Computed values

Compound; Symmetry; Case; Method; Remark; Result
stannite ZnCu₂SiTe₄(001) surface; I4̄2m; -; r²SCAN+rVV10; about 0.3 eV more on a face of like energy; "EA (semi-local DFT) 3.97 eV; E_vac − E_VBM (semilocal DFT) 4.46 eV"
Bi2SiO5; Cmc21; -; r²SCAN, intrinsic part, bands filled at 300 K; -; "spin Hall conductivity (r2SCAN) -2 ħ/e S/cm; SHC for spin along the spin-current direction (r2SCAN) 3 ħ/e S/cm"
TaZr₃N₂(112) surface; Cmcm; -; r2SCAN meta-GGA; -; work function 3.19 eV
Nb₈SrO₁₄; Pbam; -; GGA-PBEsol; -; net magnetization 0.00 Bohr magnetons per atom
MoHoO₄Br; C2/m; -; r²SCAN+rVV10; -; enthalpy of formation -2.67 eV/atom
Sn₃Pt₂; P6₃/mmc; -; r²SCAN+rVV10; -; enthalpy of formation -0.53 eV/atom
LaGeBO₅; P3₁; -; r²SCAN+rVV10; -; "modulus of rigidity 65 GPa; Young's modulus (Y) 170 GPa"
Cu₃CoLa₄; Pmm2; -; r²SCAN+rVV10; -; mean atomic volume 23.8 Å³ per atom
Hg4SeS3; P-43m; -; HSE06 hybrid DFT; -; calculated lowest direct bandgap 0.22 eV
InSiSe₃; P3̄1m; -; vdW-DF3-opt2; -; "ρ 5.08 g/cm3; energy above the lowest-energy combination of other phases -49 meV atom⁻¹"
BiSnLa(001) surface; P4/nmm; -; r²SCAN+rVV10; -; work function 3.81 eV
CdIn2SeS3; Imm2; (121) surface; r2SCAN meta-GGA; -; surface energy σ 0.48 J m⁻²
LaSeS; P21/c; -; r2SCAN meta-GGA; -; mean atomic volume 24.6 Å³ per atom
Sc16Cu32Ga15P; Im-3m; -; r2SCAN meta-GGA; -; calculated bandgap 0.00 eV
Lu2Mo3O12; Pbcn; -; r2SCAN meta-GGA; -; calculated lowest direct bandgap 4.42 eV
NiTaSi; Pnma; -; r2SCAN meta-GGA; -; "ρ 11.20 g/cm3; energy above the lowest-energy combination of other phases -48 meV atom⁻¹; cohesive energy E_c 6.44 eV/atom; Fermi-level density of states 0.53 per eV per atom"
KCu2Se2; I4/mmm; -; r²SCAN+rVV10; -; "modulus of rigidity 17 GPa; Young's modulus (Y) 46 GPa"
Au₄La₃(32̄1̄2) surface; R3̄; -; r2SCAN meta-GGA; -; surface energy σ 0.86 J m⁻²
Cd2TiO4; Fd-3m; -; the study of doping limits (r²SCAN, against HSE06's band edges); -; "n-type doping limit below the CBM 0.48 eV; p-type doping limit relative to the valence band maximum 1.22 eV"
NiCs₂O₂(110) surface; I4/mmm; -; r²SCAN+U+rVV10; -; surface energy σ 0.26 J m⁻²
Pt₄YCa₃(103) surface; I4/mmm; -; r2SCAN meta-GGA; -; surface energy σ 1.02 J m⁻²
TlPd₅Sb₃(001) surface; Cmcm; -; r2SCAN meta-GGA; perhaps lowered by a distortion; surface energy σ 0.69 J m⁻²
Fe2Al3Si; Fd-3m; (111) surface, slab: large; learned potential, on a structure that it relaxed and DFT didn't; -; "MLIP adsorption energy of H (MLIP-relaxed structure, no DFT relaxation) -0.78 eV; MLIP adsorption energy of N (MLIP-relaxed structure, no DFT relaxation) -2.27 eV; hydrogen adsorption energy minus nitrogen adsorption energy from a machine-learning force field (MLFF), on an MLFF-optimised structure not optimised by DFT 1.49 eV"
Gd2Tl3Sn3; Pmmm; (111) surface; r2SCAN meta-GGA; -; surface energy σ 0.60 J m⁻²